Relaxed structures from a DFT study of interstitial N near the interface of SiO2 on Si3N4

They can include metastable forms and reference structures, such as a clean host or a free molecule. Learned potentials proposed many of the starting structures, and made any amorphous part.

A periodic cell (H11N82O75Si97, charge -1), relaxed in r2SCAN:
265
Lattice="11.3 0 0 0 11.3 0 0.0291 0.0511 25.4063" pbc="T T T"
O 6.323 10.143 0.14
Si 6.9 8.625 0.243
N 1.816 6.444 0.322
Si 3.227 9.724 0.284
O 10.534 10.581 0.301
O 9.04 5.857 0.407
N 10.744 7.852 0.407
Si 9.647 2.251 0.674
O 5.014 5.926 0.802
N 4.204 8.361 0.807
O 11.097 2.945 0.941
N 1.693 9.249 0.862
Si 1.169 2.014 1.063
Si 6.149 4.805 1.077
N 3.788 11.141 1.081
N 8.316 3.091 1.285
Si 3.503 3.821 1.327
Si 5.52 10.909 1.277
Si 10.043 6.619 1.412
N 6.281 1.034 1.619
O 2.572 2.537 1.686
N 5.114 3.512 1.729
N 9.277 0.858 1.811
N 6.651 7.97 1.833
Si 1.556 6.125 1.948
Si 10.638 11.116 1.862
N 11.234 5.508 2.008
Si 7.793 1.588 2.068
N 0.687 0.878 2.219
N 2.744 4.959 2.337
N 7.128 5.283 2.436
Si 5.045 8.412 2.363
Si 1.32 9.182 2.554
Si 5.538 2.154 2.726
Si 8.054 3.891 2.793
N 10.996 9.762 2.84
N 5.216 10.051 2.798
N 9.173 7.112 2.904
H 10.284 9.043 2.921
Si 3.767 11.014 2.875
Si 7.415 6.927 2.952
N 1.497 7.536 3.065
N 7.099 2.541 3.411
Si 10.998 4.618 3.455
H 3.644 6.876 3.46
N 2.392 10.178 3.502
N 4.319 1.263 3.633
N 0.892 3.424 3.745
N 9.506 3.85 3.733
N 4.418 7.482 3.682
Si 0.714 1.693 3.826
Si 2.399 4.24 3.847
H 9.726 1.858 4.076
N 10.467 1.283 4.444
Si 9.672 6.722 4.542
N 11.175 5.997 4.648
N 6.839 7.378 4.586
N 2.428 5.666 4.732
Si 1.357 6.919 4.714
N 1.965 1.137 4.901
N 3.445 3.521 4.996
Si 3.532 1.857 5.102
N 8.454 5.553 5.124
Si 1.897 10.709 5.085
H 7.421 2.458 5.198
Si 5.253 7.207 5.155
Si 9.04 4.014 5.45
N 0.329 10.405 5.662
Si 10.281 0.306 5.771
Si 7.796 6.842 5.93
N 9.276 7.778 5.857
N 8.068 2.707 5.958
Si 3.315 4.986 5.963
N 4.875 5.665 6.024
N 1.858 7.701 6.206
N 3.076 10.14 6.232
N 8.917 10.681 6.271
H 10.879 4.971 6.356
H 5.555 10.673 6.415
N 10.194 4.28 6.642
N 5.069 8.273 6.555
N 4.179 1.532 6.685
Si 3.358 8.52 6.794
Si 9.297 9.086 6.897
Si 4.283 11.128 6.967
N 10.74 0.854 7.301
N 2.279 5.172 7.372
Si 5.797 5.272 7.439
N 7.011 6.553 7.407
Si 0.365 10.642 7.368
Si 7.471 2.487 7.547
N 6.066 3.543 7.65
Si 1.824 6.797 7.738
N 7.697 9.161 7.749
Si 7.981 10.897 7.75
N 6.798 0.87 7.916
Si 6.33 8.135 7.861
N 10.763 9.294 7.949
N 1.636 0.212 8.14
Si 4.675 2.551 8.087
Si 10.257 3.792 8.24
N 0.591 3.157 8.275
N 3.165 7.69 8.324
Si 0.531 1.494 8.405
N 8.929 2.715 8.503
Si 1.958 4.068 8.634
N 4.217 10.844 8.695
N 3.27 3.097 8.88
N 4.904 5.546 8.855
N 0.578 6.959 8.939
Si 5.662 0.374 9.237
N 8.877 11.168 9.191
Si 0.237 8.616 9.303
Si 4.293 7.018 9.449
Si 2.594 10.973 9.436
N 5.613 8.151 9.47
Si 9.399 1.468 9.594
N 10.217 4.862 9.58
H 5.266 4.982 9.617
N 5.098 1.863 9.71
N 1.691 9.556 9.869
N 11.082 1.272 9.964
H 9.364 4.838 10.12
N 1.7 4.838 10.165
Si 0.237 5.748 10.204
N 6.464 10.649 10.295
Si 3.568 2.307 10.421
N 2.411 1.006 10.663
Si 8.047 11.181 10.681
N 10.891 8.703 10.889
Si 5.85 9.147 10.853
N 8.423 1.586 10.981
N 3.857 6.502 11.041
H 8.781 7.07 11.022
Si 0.637 0.876 11.374
Si 2.913 5.034 11.359
Si 1.165 9.228 11.47
N 3.67 3.493 11.709
N 11.145 6.264 11.833
Si 9.953 7.558 11.763
O 7.026 8.75 11.935
N 4.448 9.192 11.916
N 8.688 10.765 12.239
Si 3.75 7.651 12.329
N 0.943 10.699 12.272
N 2.019 8.015 12.382
Si 9.061 1.181 12.498
N 10.764 1.611 12.582
O 2.204 5.426 12.779
O 5.611 4.76 12.943
Si 1.127 6.631 12.939
Si 7.414 9.952 13.011
N 6.066 11.081 13.031
Si 4.525 3.563 13.258
N 9.583 8.174 13.314
Si 4.588 10.265 13.328
H 10.182 8.964 13.54
O 3.254 11.176 13.519
O 5.389 2.261 13.611
O 8.016 1.647 13.676
N 4.632 7.07 13.766
Si 1.692 10.786 13.804
Si 5.983 5.978 13.948
O 7.437 6.757 13.923
Si 6.483 1.154 13.972
Si 0.092 1.92 14.121
O 1.183 3.102 14.143
O 0.792 6.917 14.505
Si 8.393 7.959 14.529
O 0.882 0.593 14.624
O 3.581 3.807 14.593
O 1.533 9.437 14.625
N 7.54 9.455 14.652
N 4.818 9.561 14.909
O 10.211 2.234 15.152
Si 4.472 7.931 15.272
Si 2.225 3.338 15.385
O 6.14 5.173 15.36
O 6.365 0.534 15.481
Si 1.483 8.062 15.466
Si 6.261 10.191 15.654
O 2.995 7.625 15.815
O 9.119 7.818 15.955
O 2.45 1.926 16.184
O 5.602 7.412 16.343
O 1.467 4.371 16.42
Si 6.318 5.991 16.749
Si 10.173 2.089 16.76
O 0.721 8.362 16.831
O 10.567 5.916 16.858
O 8.725 1.527 17.13
Si 9.309 6.85 17.236
Si 1.678 0.994 17.32
O 0.082 1.173 17.256
O 7.843 6.125 17.288
O 6.164 9.945 17.259
O 1.849 10.681 17.329
Si 0.18 4.703 17.404
O 10.394 3.51 17.45
O 5.516 5.172 17.846
Si 1.044 9.426 18.059
O 4.698 2.808 18.378
Si 7.963 1.759 18.531
O 7.299 3.236 18.558
O 10.852 9.897 18.573
Si 5.797 10.759 18.627
O 4.346 0.164 18.67
O 6.807 0.693 18.709
O 2.268 1.638 18.687
O 9.62 7.564 18.657
Si 5.832 3.899 18.781
O 0.631 4.972 18.907
O 3.091 8.017 18.907
Si 3.83 1.642 19.099
N 1.771 8.715 19.38
Si 9.921 8.938 19.486
O 9.045 1.455 19.687
O 8.472 9.593 19.765
O 5.969 9.887 19.986
O 5.813 4.483 20.273
Si 2.635 7.478 20.404
Si 0.845 4.975 20.512
O 3.88 6.336 20.499
O 3.949 2.014 20.665
O 1.964 3.824 20.777
O 1.383 6.445 20.882
Si 7.325 9.856 20.879
O 10.582 8.821 20.973
Si 8.979 0.989 21.236
O 10.749 4.529 21.309
Si 4.928 5.435 21.254
O 7.678 11.326 21.533
O 10.267 0.097 21.63
Si 3.205 3.141 21.554
O 3.021 8.406 21.747
O 8.976 2.43 21.993
O 7.233 8.694 22.014
O 5.955 6.335 22.11
Si 10.875 9.968 22.096
O 4.17 4.298 22.157
O 1.155 10.226 22.342
Si 10.075 3.549 22.442
O 2.629 2.315 22.798
Si 6.87 7.376 22.906
Si 2.247 9.166 22.907
O 11.268 2.639 23.031
O 8.212 6.57 23.361
O 10.162 9.446 23.464
Si 1.413 2.871 23.665
O 9.348 4.324 23.682
O 1.494 4.554 23.734
O 1.314 8.124 23.766
O 3.712 6.514 23.998
O 3.236 9.818 24.052
Si 8.381 5.371 24.447
N 6.141 7.777 24.409
Si 2.571 5.468 24.554
H 9.55 1.816 24.712
O 1.513 1.842 24.921
O 6.952 4.786 25.018
Si 4.724 7.158 25.125
Si 9.992 9.26 25.052
O 3.391 4.216 25.187
Si 1.102 7.97 25.348
O 8.473 8.898 25.365

A periodic cell (H11N82O75Si97, charge -1), relaxed in r2SCAN:
265
Lattice="11.3 0 0 0 11.3 0 0.0291 0.0511 25.4063" pbc="T T T"
O 6.318 10.131 0.136
Si 6.899 8.615 0.239
N 1.811 6.429 0.325
Si 3.224 9.706 0.281
O 10.534 10.568 0.291
O 9.036 5.845 0.425
N 10.735 7.843 0.41
Si 9.646 2.24 0.67
O 5.013 5.915 0.804
N 4.203 8.346 0.805
O 11.099 2.931 0.931
N 1.69 9.235 0.863
Si 1.17 2 1.064
Si 6.147 4.795 1.081
N 3.783 11.126 1.077
N 8.318 3.081 1.286
Si 3.502 3.81 1.333
Si 5.516 10.898 1.273
Si 10.04 6.613 1.421
N 6.278 1.023 1.616
O 2.569 2.527 1.694
N 5.113 3.501 1.733
N 9.275 0.844 1.802
N 6.652 7.961 1.831
Si 10.635 11.103 1.854
N 11.232 5.5 2.013
Si 1.554 6.114 1.952
Si 7.792 1.577 2.064
N 0.683 0.867 2.219
N 2.743 4.95 2.341
N 7.125 5.273 2.441
Si 5.044 8.402 2.36
Si 1.317 9.173 2.555
Si 5.537 2.142 2.727
Si 8.053 3.88 2.793
N 10.992 9.752 2.836
N 5.213 10.042 2.795
N 9.17 7.107 2.911
H 10.28 9.033 2.918
Si 3.763 11.004 2.873
Si 7.412 6.919 2.955
N 1.494 7.528 3.066
N 7.099 2.527 3.409
Si 10.993 4.614 3.461
H 3.639 6.871 3.46
N 2.388 10.17 3.503
N 4.317 1.253 3.633
N 0.886 3.418 3.747
N 9.5 3.848 3.737
N 4.416 7.474 3.68
Si 0.708 1.686 3.825
Si 2.393 4.232 3.85
H 9.723 1.863 4.078
N 10.46 1.278 4.439
Si 9.668 6.719 4.549
N 6.834 7.375 4.587
N 2.422 5.66 4.732
N 11.17 5.994 4.653
Si 1.353 6.915 4.715
N 1.961 1.132 4.898
N 3.441 3.516 4.998
Si 3.528 1.852 5.102
N 8.449 5.553 5.129
Si 1.892 10.705 5.085
H 7.416 2.454 5.196
Si 5.247 7.205 5.156
Si 9.032 4.012 5.452
N 0.322 10.405 5.66
Si 10.273 0.305 5.77
Si 7.79 6.842 5.933
N 9.27 7.778 5.861
N 8.059 2.706 5.957
Si 3.309 4.983 5.965
N 4.868 5.665 6.027
N 1.854 7.7 6.204
N 3.069 10.14 6.234
N 8.909 10.682 6.272
H 10.877 4.965 6.355
H 5.547 10.672 6.418
N 10.19 4.275 6.64
N 5.064 8.273 6.555
N 4.173 1.531 6.686
Si 3.353 8.52 6.793
Si 9.291 9.087 6.9
Si 4.276 11.129 6.97
N 10.734 0.857 7.297
N 2.271 5.174 7.372
Si 5.79 5.274 7.443
N 7.004 6.554 7.41
Si 0.36 10.646 7.366
Si 7.462 2.489 7.547
N 6.058 3.546 7.651
Si 1.818 6.8 7.738
N 7.691 9.163 7.753
Si 7.974 10.899 7.752
N 6.79 0.872 7.917
Si 6.324 8.137 7.863
N 10.758 9.299 7.949
N 1.629 0.216 8.14
Si 4.667 2.554 8.088
Si 10.25 3.794 8.239
N 0.584 3.16 8.276
N 3.158 7.693 8.325
Si 0.522 1.497 8.403
N 8.92 2.718 8.501
Si 1.95 4.072 8.634
N 4.209 10.849 8.698
N 3.263 3.102 8.88
N 4.898 5.55 8.86
N 0.572 6.965 8.939
Si 5.654 0.379 9.239
N 8.869 11.173 9.193
Si 0.234 8.623 9.304
Si 2.587 10.981 9.438
Si 4.285 7.023 9.452
N 5.604 8.156 9.472
Si 9.389 1.474 9.594
N 10.208 4.866 9.576
H 5.26 4.988 9.622
N 5.09 1.869 9.712
N 1.686 9.563 9.872
N 11.072 1.277 9.961
H 9.35 4.854 10.109
N 1.69 4.842 10.164
Si 0.227 5.754 10.202
N 6.455 10.655 10.297
Si 3.561 2.315 10.422
N 2.402 1.016 10.663
Si 8.037 11.189 10.682
N 10.884 8.714 10.887
Si 5.84 9.153 10.855
N 8.411 1.595 10.978
N 3.845 6.511 11.044
H 8.772 7.083 11.006
Si 0.625 0.888 11.372
Si 2.901 5.044 11.359
Si 1.155 9.24 11.474
N 3.664 3.505 11.708
N 11.132 6.274 11.827
Si 9.942 7.568 11.753
O 7.017 8.761 11.936
N 4.439 9.197 11.92
N 8.676 10.779 12.243
Si 3.74 7.657 12.335
N 0.927 10.714 12.272
N 2.008 8.027 12.386
Si 9.046 1.196 12.499
N 10.75 1.63 12.577
O 2.187 5.439 12.776
O 5.616 4.768 12.947
Si 1.11 6.643 12.937
Si 7.4 9.965 13.011
N 6.049 11.091 13.034
Si 4.519 3.582 13.258
N 9.57 8.186 13.301
Si 4.576 10.268 13.335
H 10.17 8.974 13.527
O 3.239 11.175 13.524
O 5.363 2.271 13.632
O 7.994 1.663 13.672
N 4.624 7.075 13.772
Si 1.673 10.805 13.805
O 7.43 6.764 13.929
Si 6.465 1.164 13.978
Si 5.975 5.987 13.957
Si 0.08 1.952 14.112
O 1.159 3.147 14.139
O 0.763 6.929 14.501
Si 8.385 7.972 14.521
O 0.883 0.634 14.617
O 3.565 3.865 14.576
O 1.486 9.454 14.618
N 7.529 9.464 14.648
N 4.809 9.565 14.917
O 10.188 2.257 15.134
Si 4.452 7.936 15.281
Si 2.212 3.394 15.368
O 6.13 5.183 15.372
O 6.356 0.538 15.485
Si 1.455 8.077 15.459
Si 6.255 10.194 15.656
O 2.964 7.636 15.791
O 9.125 7.843 15.939
O 2.482 1.984 16.149
O 1.444 4.392 16.431
O 5.571 7.41 16.36
Si 10.158 2.141 16.743
Si 6.315 6.003 16.761
O 0.684 8.405 16.818
O 10.589 5.976 16.876
O 8.755 1.485 17.134
Si 9.31 6.888 17.228
O 1.807 10.761 17.222
Si 1.696 1.076 17.278
O 0.111 1.304 17.256
O 7.847 6.157 17.277
O 6.179 9.933 17.259
O 10.318 3.582 17.408
Si 0.158 4.732 17.416
O 5.557 5.169 17.881
Si 0.963 9.553 17.955
O 4.737 2.799 18.389
Si 7.982 1.722 18.527
O 7.344 3.21 18.511
O 10.751 9.99 18.46
O 4.349 0.152 18.639
O 9.615 7.615 18.641
Si 5.797 10.74 18.627
O 6.81 0.677 18.715
O 2.301 1.661 18.659
Si 5.889 3.872 18.777
O 0.594 4.948 18.936
N 2.764 8.057 18.982
Si 3.856 1.63 19.086
O 1.609 9.046 19.321
Si 9.9 9.009 19.437
O 9.045 1.437 19.705
O 8.442 9.624 19.751
O 5.951 9.889 20.003
O 5.923 4.401 20.295
O 4.022 6.252 20.42
Si 0.849 4.926 20.534
Si 2.759 7.299 20.464
O 3.96 1.971 20.66
O 1.964 3.763 20.765
O 10.573 8.869 20.916
Si 7.312 9.852 20.887
O 1.45 6.357 20.975
Si 8.976 0.978 21.256
O 10.751 4.498 21.332
Si 5.024 5.347 21.254
Si 3.211 3.095 21.545
O 7.679 11.31 21.562
O 10.277 0.107 21.654
O 2.999 8.312 21.774
O 8.967 2.418 22.014
O 7.23 8.666 22.002
O 4.189 4.254 22.13
O 5.991 6.277 22.137
Si 10.882 9.965 22.08
O 1.168 10.192 22.326
Si 10.075 3.525 22.465
O 2.638 2.289 22.802
Si 6.887 7.356 22.913
Si 2.237 9.119 22.908
O 11.27 2.613 23.048
O 8.233 6.565 23.378
O 10.17 9.425 23.446
Si 1.421 2.848 23.669
O 9.354 4.308 23.704
O 1.502 4.531 23.732
O 1.29 8.101 23.774
O 3.711 6.494 24
O 3.23 9.782 24.047
N 6.142 7.762 24.406
Si 8.387 5.359 24.461
Si 2.567 5.452 24.559
H 9.541 1.805 24.709
O 1.528 1.823 24.926
O 6.952 4.777 25.022
Si 9.992 9.248 25.037
Si 4.724 7.144 25.124
O 3.39 4.202 25.192
O 8.47 8.895 25.346
Si 1.094 7.954 25.356

A periodic cell (H11N82O75Si97, charge -1), relaxed in r2SCAN:
265
Lattice="11.3 0 0 0 11.3 0 0.0291 0.0511 25.4063" pbc="T T T"
O 8.393 8.811 0.007
O 6.282 10.131 0.14
Si 6.842 8.604 0.24
O 8.94 5.913 0.345
N 1.761 6.472 0.326
Si 3.206 9.72 0.306
N 10.701 7.872 0.424
O 10.472 10.6 0.419
Si 9.612 2.224 0.721
O 4.938 5.928 0.833
N 4.161 8.357 0.838
N 1.654 9.272 0.865
O 11.068 2.916 0.952
Si 1.14 1.987 1.072
Si 6.064 4.805 1.125
N 3.765 11.141 1.092
N 8.288 3.087 1.306
Si 3.44 3.823 1.324
Si 5.498 10.908 1.284
Si 9.977 6.612 1.375
N 6.248 1.04 1.627
O 2.534 2.528 1.696
N 5.043 3.514 1.758
N 6.602 7.955 1.835
N 9.242 0.871 1.912
Si 1.495 6.134 1.942
N 11.173 5.502 1.978
Si 10.599 11.128 1.965
Si 7.751 1.596 2.104
N 0.667 0.875 2.257
N 2.678 4.962 2.329
Si 5.013 8.411 2.381
N 7.081 5.281 2.451
Si 1.294 9.186 2.565
Si 5.492 2.156 2.734
Si 8.016 3.894 2.805
N 5.199 10.051 2.807
Si 7.382 6.927 2.949
N 9.136 7.104 2.883
N 10.978 9.754 2.905
Si 3.748 11.011 2.883
H 10.27 9.027 2.953
N 1.469 7.536 3.064
N 7.045 2.556 3.428
Si 10.967 4.611 3.433
H 3.618 6.878 3.482
N 2.376 10.175 3.508
N 4.292 1.254 3.639
N 9.482 3.841 3.727
N 4.393 7.485 3.702
Si 0.707 1.702 3.849
N 0.867 3.431 3.755
Si 2.372 4.246 3.848
H 9.714 1.836 4.082
N 10.466 1.289 4.468
Si 9.658 6.717 4.514
N 11.162 5.994 4.623
N 6.829 7.382 4.583
N 2.422 5.671 4.733
Si 1.344 6.919 4.713
N 1.954 1.138 4.921
N 3.429 3.52 4.987
Si 3.52 1.857 5.106
N 8.445 5.549 5.109
Si 1.896 10.707 5.092
H 7.421 2.462 5.195
Si 5.248 7.203 5.158
Si 9.04 4.015 5.447
N 0.334 10.395 5.671
Si 10.291 0.297 5.781
N 9.278 7.774 5.835
N 8.079 2.7 5.95
Si 7.797 6.84 5.916
Si 3.317 4.984 5.954
N 4.881 5.655 6.014
N 1.856 7.699 6.207
N 3.091 10.134 6.221
H 10.866 4.998 6.349
N 8.928 10.671 6.264
H 5.576 10.67 6.384
N 10.19 4.299 6.64
N 5.076 8.267 6.555
N 4.195 1.525 6.673
Si 3.364 8.516 6.789
Si 9.308 9.074 6.885
Si 4.307 11.119 6.946
N 10.749 0.842 7.312
N 2.291 5.169 7.365
Si 5.811 5.259 7.423
N 7.021 6.542 7.393
Si 0.373 10.629 7.375
Si 7.49 2.479 7.538
N 6.084 3.533 7.637
Si 1.836 6.791 7.736
N 7.712 9.149 7.739
Si 7.997 10.885 7.742
Si 6.346 8.124 7.846
N 6.818 0.861 7.903
N 10.77 9.278 7.946
N 1.66 0.202 8.121
Si 4.694 2.541 8.071
Si 10.273 3.792 8.231
N 0.607 3.152 8.252
N 3.18 7.681 8.319
Si 0.561 1.488 8.391
N 8.952 2.707 8.487
Si 1.974 4.059 8.62
N 4.245 10.829 8.676
N 4.919 5.531 8.837
N 3.285 3.084 8.861
N 0.59 6.947 8.937
Si 5.688 0.361 9.223
N 8.907 11.157 9.171
Si 0.248 8.602 9.297
Si 4.318 7.007 9.432
Si 2.621 10.958 9.412
N 5.646 8.131 9.454
Si 9.442 1.453 9.562
N 10.236 4.848 9.584
H 5.285 4.971 9.6
N 5.119 1.851 9.692
N 1.709 9.545 9.844
N 11.122 1.258 9.95
H 9.389 4.807 10.131
N 1.72 4.826 10.151
Si 0.257 5.737 10.203
N 6.507 10.641 10.272
Si 3.59 2.292 10.397
N 2.442 0.988 10.641
Si 8.089 11.186 10.666
Si 5.921 9.127 10.826
N 10.921 8.691 10.891
N 8.478 1.587 10.955
N 3.892 6.481 11.022
H 8.819 7.051 11.055
Si 2.94 5.021 11.334
Si 0.685 0.86 11.356
Si 1.202 9.211 11.45
N 3.685 3.477 11.679
N 11.186 6.256 11.838
Si 9.994 7.548 11.781
O 7.111 8.754 11.904
N 4.527 9.158 11.885
N 8.764 10.774 12.216
Si 3.807 7.634 12.301
N 2.075 8.003 12.349
N 1.004 10.678 12.259
Si 9.123 1.194 12.473
N 10.84 1.593 12.57
O 2.241 5.407 12.761
O 5.627 4.744 12.907
Si 1.184 6.627 12.922
Si 7.501 9.954 12.986
N 6.154 11.081 12.985
Si 4.533 3.549 13.225
N 9.647 8.166 13.339
Si 4.696 10.241 13.272
O 3.385 11.17 13.406
O 8.043 1.71 13.6
O 5.398 2.249 13.578
H 10.243 8.961 13.555
N 4.699 7.056 13.733
Si 1.846 10.773 13.738
Si 6.533 1.174 13.912
Si 6.048 5.96 13.901
O 7.491 6.77 13.904
Si 0.136 1.814 14.139
O 0.979 3.178 14.345
O 3.536 3.771 14.523
O 0.901 6.936 14.495
Si 8.44 7.972 14.547
O 1.182 0.659 14.552
O 1.703 9.444 14.602
N 7.606 9.478 14.63
N 4.902 9.558 14.863
O 10.191 1.584 15.129
Si 4.592 7.925 15.233
O 6.227 5.135 15.296
O 6.436 0.568 15.426
Si 2.204 3.424 15.412
Si 1.627 8.066 15.437
Si 6.324 10.231 15.615
O 3.13 7.617 15.826
O 9.106 7.873 16.005
O 2.432 2.064 16.286
O 5.736 7.395 16.287
O 1.633 4.566 16.449
O 10.457 3.621 16.62
Si 10.19 2.055 16.671
Si 6.433 5.952 16.683
O 10.69 6.06 16.763
O 0.911 8.401 16.822
Si 0.167 4.732 17.19
O 7.946 6.052 17.248
O 6.171 10.019 17.211
O 8.744 1.764 17.256
Si 9.381 6.872 17.256
O 1.899 10.804 17.268
Si 1.696 1.108 17.4
O 0.103 1.357 17.468
O 5.568 5.133 17.733
Si 1.361 9.445 18.002
O 4.763 2.767 18.39
O 6.93 0.708 18.712
Si 8 1.874 18.673
O 9.72 7.439 18.703
Si 5.959 10.747 18.659
O 2.37 1.579 18.783
O 7.275 3.317 18.839
Si 5.783 3.959 18.807
O 0.201 4.551 18.785
O 2.571 8.857 18.933
O 11.318 9.662 18.86
O 4.511 0.14 18.951
Si 3.923 1.637 19.202
O 9.075 1.565 19.824
Si 10.518 8.506 19.75
O 6.327 9.674 19.804
N 0.793 7.273 19.873
O 8.957 9.295 19.987
O 5.498 4.728 20.187
O 3.54 6.635 20.233
Si 2.394 7.823 20.202
Si 0.336 4.686 20.385
O 3.916 2.224 20.708
O 1.642 3.774 20.714
Si 7.632 9.62 20.8
O 0.443 6.234 20.879
Si 4.579 5.715 21.085
O 10.331 4.134 21.216
Si 8.948 0.905 21.301
O 10.876 8.832 21.346
O 7.745 11.136 21.448
Si 2.972 3.283 21.486
O 2.74 8.637 21.608
O 10.328 0.174 21.669
O 3.746 4.63 21.971
O 5.579 6.599 21.985
O 7.288 8.59 22.017
O 8.743 2.204 22.258
Si 10.905 10.109 22.291
Si 9.848 3.351 22.555
O 1.147 10.488 22.67
O 2.531 2.446 22.776
Si 6.717 7.34 22.857
Si 2.173 9.278 22.964
O 11.156 2.602 23.123
O 7.941 6.332 23.238
O 10.063 9.627 23.59
Si 1.311 2.893 23.701
O 9.23 4.226 23.775
O 1.363 4.572 23.801
O 1.275 8.168 23.767
O 3.637 6.528 24.017
O 3.283 9.768 24.071
N 6.079 7.752 24.409
Si 8.238 5.301 24.454
Si 2.49 5.477 24.564
H 9.499 1.727 24.787
O 1.501 1.837 24.928
O 6.838 4.721 25.071
Si 4.658 7.156 25.147
Si 9.926 9.303 25.142
O 3.329 4.224 25.181
Si 1.053 7.998 25.35
